Task: estimate the rev-vdW-DF2//r²SCAN+rVV10 result for the reaction C5H4N* + H2O → pyridine + OH* at a full inhibitor layer of pyridine (bound by pyridine → C5H4N* + ½ H2; 4.7 per nm²) on bare Cu(111) (1.48 nm² cell) (remark: r2SCAN+rVV10 missed its lab check on layers' densities and losses; a higher saddle may lie on the way).
Answer: surface reaction barrier starting from the adsorbed state 1.02 eV and ΔE_TS (vs. separated reactants) 0.75 eV

Task: estimate the rev-vdW-DF2 result for hexafluoroacetylacetone (enol) adsorbed on Mo(110), with half a layer of O in threefold hollows (2×1) (coverage 0.89 × 10¹⁴ cm⁻², molecular state) (remark: not checked against measurements; at best metastable, as a reacted form is lower in r2SCAN+rVV10).
Answer: adsorption energy (negative if bound) -1.12 eV

Q: What does PBEsol give for Be and Si co-doped wurtzite AlN (25% and 25% of cation sites, respectively) (fully relaxed Al24Be12Si12N48 supercell, one special quasi-random structure) (remark: not checked against measurements)?
A: The a lattice parameter is 3.005 Å and the c-axis lattice parameter is 4.833 Å.

Q: What does r²SCAN+rVV10 give for the reaction OH(surface) + HCl(g) → Cl(surface) + H2O(g) on slab of GaN(0001) passivated with OH on ¾ of its uppermost Ga atoms and H2O on the remaining ¼, after one-for-one replacement of OH by Cl to a coverage of 5.7 Cl/nm² (1.05 nm² slab cell) (remark: not checked against measurements; a rebuilt layer, which a real surface needn't reach; the polar slab has an unscreened field; the starting surface has a lower form)?
A: The ΔE_r averaged over coverage from 0 to this value is -0.45 eV and the mean energy of reaction for raising the coverage from 2.9 per nm² to this value is -0.33 eV.

Task: estimate the r²SCAN on r²SCAN+rVV10 geometries result for a surface Si atom (bonded to Cl, Si and 2 Ge; 2.1 Å below the surface's top heavy atom; one of 2 alike) of Si0.5Ge0.5(100)-(2×1), with one Cl on each dimer atom (remark: one random arrangement of the alloy).
Answer: initial-state Bader charge of Si (no core hole) 0.92 e and Si Bader charge (core-hole state, incl. hole charge) -0.06 e

Task: estimate the HSE06 on r²SCAN geometries result for an O atom (bonded to 2 In and 1 Ga; 2.73 Å from the defect) at an O vacancy holding two H (charge 0; as two H on metals; the missing O was bonded to 1 In, 1 Ga and 1 Zn; nearest metals Ga at 1.7 Å, Zn at 1.8 Å, In at 2.7 Å, Zn at 2.8 Å and In at 3.5 Å) in amorphous InGaZnO4 of low density (5.24 g/cm³) (remark: such values missed their lab check; a learned potential made the glass).
Answer: ¹⁷O C_Q 4.71 MHz

Task: estimate the RPBE on r²SCAN+rVV10 geometries result for a shorted capacitor of tetragonal (P4mm) PbTiO3 (001) between Pt(001) electrodes (17 cation planes thick, ending in PbO, fcc Pt strained to fit the film, abrupt single-domain model, with Ca in place of all the outermost cations at its top interface) (remark: not checked against measurements).
Answer: E_up − E_down per unit area 1.57 J/m²

Q: What does harmonic transition-state theory on r²SCAN+rVV10//rev-vdW-DF2 give for the elementary step CH3CCHC* → CH2CCHC* + H* at the Co/Si-terminated (100) surface of CoSi (remark: the same calculation in rev-vdW-DF2 missed its lab check on barriers; the slab's lower magnetic state isn't used)?
A: The 200 °C forward rate constant, log10(k/s⁻¹) is 5.7, the 300 °C forward rate constant, log10(k/s⁻¹) is 7.0, the 400 °C forward rate constant, log10(k/s⁻¹) is 7.9 and the log10 of the reverse rate constant in s⁻¹ at 300 °C, per site at unit coverages is 10.5.

Task: estimate the RPBE//r²SCAN+rVV10 result for aluminum (111) surface, bare before adsorption, with 14.5 × 10¹⁴ H atoms/cm² adsorbed (0.83 nm² slab cell) (remark: a rebuilt layer, which a real surface needn't reach; r2SCAN+rVV10 missed its lab check on level shifts).
Answer: electronic work function 4.27 eV and work-function difference, modified minus unmodified surface 0.25 eV

Q: What does r²SCAN+rVV10//rev-vdW-DF2 give for the reaction BN* → B* + N* on Rh(111) (remark: not checked against measurements; the slab's lower magnetic state isn't used)?
A: The ΔE_rxn (species adsorbed separately) is -0.35 eV.

Task: estimate the HSE06 (partly with r²SCAN force constants) + T-matrix and Boltzmann transport result for an arsenic dopant on a gallium site in monoclinic gallia (octahedrally coordinated Ga site, q = +2, defect density 1e20 cm⁻³, without phonon-carrier scattering) (remark: the same calculation in r2SCAN missed its lab check on dopants that give free carriers; the defect's scattering is probably a little low).
Answer: mean phonon-defect scattering rate τ⁻¹ at a frequency of 1.5 THz 0.89 ns⁻¹, mean phonon-defect scattering rate τ⁻¹ at a frequency of 2 THz 5.7 ns⁻¹, mean phonon-defect scattering rate τ⁻¹ at a frequency of 3 THz 20 ns⁻¹, mean phonon-defect scattering rate τ⁻¹ at a frequency of 4 THz 55 ns⁻¹ and mean phonon-defect scattering rate τ⁻¹ at a frequency of 6 THz 63 ns⁻¹

Task: estimate the PBEsol result for nickel monoaluminide [Pm-3m, No. 221] (uniaxial deformation normal to the (100) planes, Poisson effect suppressed) (remark: past the first instability in r2SCAN).
Answer: true tensile stress at 39% strain 31.9 GPa, true tensile stress at 42% strain 32.6 GPa, true tensile stress at 45% strain 33.2 GPa, true tensile stress at 48% strain 33.8 GPa, true tensile stress at 51% strain 34.2 GPa and true tensile stress at 54% strain 34.3 GPa

Task: estimate the RPBE ΔSCF on r²SCAN+rVV10 geometries result for a surface Ru atom (bonded to H and 9 Ru; level with the adsorbate-free surface's top heavy atom; one of 2 alike) beside the adsorbed product of the step Ru(EtCp)2 → C14H17Ru* + H* (Ru(EtCp)2 dissociates at a C-H bond of an ethyl's CH3) on clean Ru(0001) (0.99 nm⁻² coverage) (remark: its lab check passed, but had no case like this; the product may have lower forms).
Answer: Ru 3d5/2 core-electron binding energy (CEBE) from E_F on a scale anchored to one measured line 279.66 eV and XPS chemical shift of Ru 3d5/2 from the substrate component -0.34 eV

Q: What does HISS give for the N_O defect in a-In-Ga-Zn-O with a cation ratio of In:Ga:Zn = 1:1:2 (parent site O, CN = 4: Ga 1.83 Å, Zn 1.95 Å, Zn 1.97 Å, Zn 2.05 Å, Fermi level: CBM, references: ½N2, ½O2) (remark: a learned potential made the glass; not checked against measurements, and a related check on crystals missed; one site in one model)?
A: The E_f (q = +1) is 7.29 eV and the E_f (q = -1) is 3.54 eV.

Q: What does LAK + Landauer transport give for the asymmetric 50° grain boundary (-3 0 1)/(-5 -1 8) in C11b WSi2 (remark: the same calculation in r2SCAN missed its lab check on pure metals' clean boundaries; a lower structure may exist; sensitive to the cell, as the crystal has few channels)?
A: The area-normalized resistance is 67.8 fΩ m², the mean reflection coefficient for electrons arriving from the (-3 0 1) grain is 89.9 %, the mean reflection coefficient for electrons arriving from the (-5 -1 8) grain is 90.9 % and the Landauer conductance per unit area is 0.01333 ×10¹⁵ S/m².

Task: estimate the r²SCAN+rVV10 + spin-orbit coupling result for Cl-doped puckered SnSe monolayer, Cl on the Se sublattice, free-standing (remark: depends on the cell's size; the same atoms are lower as another defect; one charge is never the lowest in HSE06 (negative U); such values missed their lab check).
Answer: (−1/0) defect level above the top of the valence band 0.94 eV, (−1/0) defect level below the bottom of the conduction band 0.36 eV and (0/-1) transition level referenced to vacuum -3.71 eV

Q: What does r²SCAN give for Tl-doped Si (Fd-3m, 3.12 at.% substitutional Tl, 1.5×10²¹ cm⁻³) (neutral dopants on a regular lattice, r2SCAN cell of the dopant-free crystal, SOC off) (remark: not checked against measurements)?
A: The E_V(doped) − E_V(undoped) with the host cores aligned is 0.356 eV, the remaining spectral weight at the top of the valence band is 77 %, the Tl character of the VBM is 12 %, the doping-induced conduction band edge shift (aligned at the host cores) is 0.104 eV, the retained spectral weight at the conduction band minimum (CBM) is 95 % and the CBM weight on Tl is 4.0 %.

Task: estimate the r²SCAN+rVV10 result for the reaction BH3(g) → BH2* + H* (dissociative adsorption) at two bonded surface atoms (bare Si and bare Si) on otherwise H-terminated Si(110) (in-plane supercell area 1.25 nm²) (remark: this method missed its lab check on barriers; a higher saddle may lie on the way; the saddle covers only a later part of the step).
Answer: activation energy from the start of the reaction path 0.03 eV, relative energy of the transition state (zero = separated reactants) -1.92 eV and E_a,rev 0.30 eV

Task: estimate the r²SCAN result for an O atom (bonded to 2 In and 1 Ga; 2.96 Å from the defect) at an O vacancy holding one H (charge +1; as H on metal; the missing O was bonded to 2 In and 1 Ga; nearest metals Ga at 2.0 Å, In at 2.4 Å, In at 2.7 Å, In at 3.1 Å and In at 3.3 Å) in amorphous In-Ga-Zn-O (In:Ga:Zn = 10:1:1) (remark: not checked against measurements; a learned potential made the glass; without the cell's charged background, about 0.2 eV higher per unit of positive charge; with the core hole its sign may differ).
Answer: initial-state oxygen 1s core-electron binding energy minus its mean value in the film without defects 0.01 eV and initial-state contribution to the O 1s binding energy shift, referenced to the same atom with no defect present 0.15 eV

Task: estimate the PBE0-D3(BJ)//ωB97X-D3(BJ) result for the unimolecular decomposition of MoHF5(g) to MoHF4(g) and F(g) (remark: not checked against measurements).
Answer: BDE at 0 K 3.34 eV

Q: What does r²SCAN + transition-state theory with a kT/h prefactor give for an O vacancy near the interface of amorphous Al2O3 on amorphous InGaZnO4 (6.4 Å into the amorphous InGaZnO4 from interface 1, total charge +2, reaction: H in the O vacancy + H on a nearby anion → the vacancy + H2) (remark: one path at one site in one model; not checked against measurements)?
A: The log10 k_f (k_f in s⁻¹, ZPE-corrected) at 125 °C is 8.9, the log10 k_f (k_f in s⁻¹, ZPE-corrected) at 400 °C is 10.8, the log10(k_reverse [s⁻¹]) at 125 °C, incl. ZPE is 7.3 and the log10(k_reverse [s⁻¹]) at 400 °C, incl. ZPE is 9.8.

Task: estimate the ωB97M-V/SMD//B3LYP-D4 result for the first intermediate in the aqueous cleavage of the Si-O bond of Si(OH)F2-OSi(OH)3 (a cluster model of SiO2) by HF (3 further explicit waters, etchant at 1 mol/L, associative path; at this point: adduct).
Answer: Si-O Wiberg bond order (bond to the leaving group) 0.67, intrinsic atomic orbital (IAO) charge on the Si center 2.02 e and IAO partial charge of the leaving oxygen atom -1.03 e

Task: estimate the PBEsol on r²SCAN+rVV10 geometries result for the 8-formula-unit anatase TiO2 supercell with 3 Ge substituted for Ti (single stress-free SQS cell, P2, axes as in undistorted anatase, a ≤ b) (remark: not checked against measurements).
Answer: avg. O Born effective charge (BEC, aa component) -2.71 e, mean Born effective charge Z*_bb of O -2.71 e and average Born effective charge of O along the c axis -2.52 e

Task: estimate the ωB97M-V/SMD//B3LYP-D4 result for aqueous [B(OH)2F-F]⁻ (starting structure, before any attack on the bond at the dash).
Answer: B-F Wiberg bond order (bond to the leaving group) 0.67, intrinsic atomic orbital (IAO) charge on the B center 1.02 e, IAO partial charge of the leaving fluorine atom -0.56 e, HOMO eigenvalue -10.565 eV and energy of the lowest unoccupied molecular orbital (which may be diffuse) 0.765 eV